First-principles data

Q: What does DFT-r2SCAN give for Ca2ZnSi3 in #44?
A: The cell volume per atom is 20.8 Å³ per atom.

Q: What does DFT-r2SCAN give for CaMn2As2 in #164?
A: The electron DOS mass is 2.95 mₑ, the smallest principal value of the conduction-band effective mass tensor is 0.98 mₑ, the electron effective mass in the heaviest direction is 1.11 mₑ, the splitting between the lowest and next conduction bands at the conduction band minimum is 1.03 eV, the m*_DOS,h is 0.88 mₑ and the m_h* along the lightest direction is 0.34 mₑ.

Task: estimate the r²SCAN+rVV10 result for Ac4PbBi3 in #221.
Answer: cell volume per atom 40.4 Å³ per atom

Q: What does DFT-r2SCAN give for RbSeH in P4/nmm?
A: The r2SCAN high-frequency relative permittivity is 3.29.

Q: What does DFT-r2SCAN give for LaOs2Si2 in #139 (wavelength: 633, thickness: 10)?
A: The C* is 4, the integrated solar absorptance A_sol of an optically flat surface is 52 %, the visible light transmission (VLT) at 10 nm film thickness is 38 %, the width of the energy window where the principal components of Re ε differ in sign is 0.00 eV and the reflectance contrast between polarisations at 633 nm is 7 points.

Q: What does DFT-r2SCAN give for FeIr3 in #139?
A: The ρ_calc is 19.05 g/cc, the E_compound − E_competing phases is 16 meV/atom, the cohesion energy is 6.61 eV/atom and the total density of states (TDOS) at E_F is 0.62 per eV per atom.
Experiment gives FeIr3 (chengdeite, Pm-3m) a density of 19.3 g/cm³ (X-ray density).

Q: What does DFT-r2SCAN give for LiCa3F6 in #166?
A: The lowest plasma energy ħω_p over all polarisations is 0.02 eV and the integrated solar absorptance A_sol of an optically flat surface is 74 %.

Task: estimate the DD-r²SCANH result for Si17N21 in C2/m.
Answer: excess of the smallest direct bandgap over the fundamental bandgap at the DD-r2SCANH level 0.73 eV